DFT results

1. C15 Laves phase Pd2Ba, point defect Pt_Pd, substituted fraction x = 1/16: r2SCAN meta-GGA substitutional energy -0.38 eV
2. AlAgCs2Cl6 in Fm-3m, point defect Sn_Al, substituted fraction x = 1/4: MACE-MPA-0 (machine-learned potential) substitutional energy 1.73 eV
3. Ir2CoPdSi8 in Cmmm, point defect Cu_Ir, substituted fraction x = 1/4: PET-OMat-S (machine-learned potential) substitutional energy 1.87 eV
4. Al5GaN6 in Cm, point defect O_N (site 2 of 6), substituted fraction x = 1/18: SevenNet-l3i5 (machine-learned potential) substitutional energy -1.41 eV